post-abstraction complex for RuCl2(CO)3 + SiH3 → RuCl(CO)3 + SiH3Cl (gas phase), doublet by PBE0-D3(BJ)//ωB97X-D3(BJ) (remark: not checked against measurements) → enthalpy at 298 K with respect to the infinitely separated reactants -191.2 kJ mol⁻¹
the product complex of the gas-phase protolysis IrF6 + (CH3)3CNH2 → Ir((CH3)3CNH)F5 + HF, quartet by PW6B95-D3(BJ)//ωB97X-D3(BJ) (remark: not checked against measurements; strong spin-orbit coupling is left out) → enthalpy at 298 K with respect to the infinitely separated reactants -155.7 kJ mol⁻¹
association complex formed by MoOF4 and AlH3 in the gas phase before they exchange ligands to yield MoH(O)F3 and AlH2F, singlet by PBE0-D3(BJ)//ωB97X-D3(BJ) (remark: not checked against measurements) → enthalpy at 298 K with respect to the infinitely separated reactants -59.0 kJ mol⁻¹
the product complex of the gas-phase abstraction AlF3 + H → AlF2 + HF, doublet by ωB97M-V//ωB97X-D3(BJ) (remark: not checked against measurements) → enthalpy at 298 K with respect to the infinitely separated reactants 47.7 kJ mol⁻¹
intermediate (IM) formed from MoO2I2 and SiCl2 en route to the insertion product MoO2(SiCl2I)I in the gas phase, singlet, with both the old and the new bonds by r2SCAN-D4//ωB97X-D3(BJ) (remark: not checked against measurements) → enthalpy at 298 K with respect to the infinitely separated reactants -95.9 kJ mol⁻¹
association complex formed by Nb(CH3)3Cl2 and AlH3 in the gas phase before they exchange ligands to yield NbH(CH3)2Cl2 and AlH2(CH3), singlet by PW6B95-D3(BJ)//ωB97X-D3(BJ) (remark: not checked against measurements) → enthalpy at 298 K with respect to the infinitely separated reactants -108.7 kJ mol⁻¹
SiBr4···SiH2 reactant complex on the gas-phase insertion pathway to SiH2BrSiBr3, singlet by r2SCAN-D4//ωB97X-D3(BJ) (remark: not checked against measurements) → enthalpy at 298 K with respect to the infinitely separated reactants -39.5 kJ mol⁻¹
MoF5···SiCl2 reactant complex on the gas-phase insertion pathway to Mo(SiCl2F)F4, doublet by PBE0-D3(BJ)//ωB97X-D3(BJ) (remark: not checked against measurements) → enthalpy at 298 K with respect to the infinitely separated reactants -90.0 kJ mol⁻¹